Simulation summary

Within LAK + Landauer transport, the Re/Rh interphase boundary with (0001)_hcp and (111)_fcc contact planes (listed from the bottom up, strained by up to 1.3%, close-packed rows parallel) (remark: the same calculation in r2SCAN missed its lab check; an idealized interface) is found to have a specific resistance of 1.50 fΩ m², a mean electron reflection probability (incident from the lower Re) of 68.3 %, a mean electron reflection probability (incident from the upper Rh) of 78.0 % and a Landauer conductance per area of 0.4864 ×10¹⁵ S/m². Within rev-vdW-DF2 with HSE06 band edges, Si at the Mo position in molybdenite (molybdenum disulfide) (space group P6₃/mmc, No. 194) (with the pure elements as reservoirs) (remark: not checked against measurements) is found to have a formation energy with Fermi level in mid gap of 3.71 eV and a most stable charge with Fermi level in mid gap of -2 e. Within r2SCAN ΔSCF on r2SCAN+rVV10 geometries, an S atom (in OS; bonded to O, and to Co and Si of the surface) of reacted SOCl2 (split into OS (on Co and Si) and 2 × Cl (on Co and Si)) on (111)-oriented CoSi₂ with a bare surface ending in the atomic planes Si, Co, Si (coverage 0.91 per nm²) (remark: its lab check passed, but had no case like this; other products may be lower) is found to have a core-level S 2p3/2 binding energy (from the Fermi level, calibrated to one measured line) of 163.00 eV. Within PBEsol, the fcc Rh(111) / 4 atomic planes of rock-salt TiN(001) / fcc Rh(111) junction (listed from the bottom up, matched at 16:11:16 surface cells, strained by up to 1.6%, each crystal's close-packed rows turned from the last one's by 4° then 4°, the two leads twinned) (remark: the same calculation in r2SCAN missed its lab check; an idealized interface) is found to have a work of adhesion (between the TiN and the upper Rh) of 2.25 J/m². the third intermediate in the aqueous cleavage of the Si-N bond of Si(NH2)3-NHSi(CH3)3 (a cluster model of SiCN) by HF with H3O⁺ (3 further explicit waters, etchant at 1 mol/L, its parts already together, associative path; at this point: adduct) was studied in B3LYP-D4/C-PCM, where its Si-N distance (bond to the leaving group) equals 1.793 Å. solid Zr(C7H13N2)2(NEt2)2 (C7H13N2 has SMILES CN=C(C)C=C(C)[N-]C) (molecular crystal, space group P21/c, 4 formula units per primitive cell) was studied in rev-vdW-DF2 (remark: this method missed its lab check on differences between like compounds; this functional's sublimation energies depend on the pseudopotentials), where its static sublimation energy (no vibrations) equals 149.2 kJ/mol, its sublimation enthalpy at 298 K (estimated as the static energy minus 2RT) equals 144.3 kJ/mol, its energy to separate the crystal into unrelaxed molecules equals 153.9 kJ/mol and its energy change of a free molecule on relaxing from its shape in the crystal equals -4.7 kJ/mol. Within rev-vdW-DF2, an adatom of Ge on free-standing puckered monolayer GeS (remark: such values missed their lab check) is found to have a transition level above valence band (+2/+1) of -0.10 eV, a transition level below conduction band (+2/+1) of 1.76 eV, a transition level relative to the vacuum level (+2/+1) of -5.26 eV, a transition level above valence band (+1/0) of 0.44 eV, a transition level below conduction band (+1/0) of 1.22 eV and a transition level relative to the vacuum level (+1/0) of -4.72 eV. gaseous Pd(allyl)H (name: (allyl)hydridopalladium) was studied in CCSD(T)//ωB97X-D3(BJ) (remark: not checked against measurements), where its vertical ionization energy equals 8.43 eV, its adiabatic ionization energy (the cation is rearranged) equals 6.99 eV, its vertical electron affinity equals 0.54 eV, its adiabatic electron affinity equals 0.89 eV and its anion vertical detachment energy equals 1.24 eV.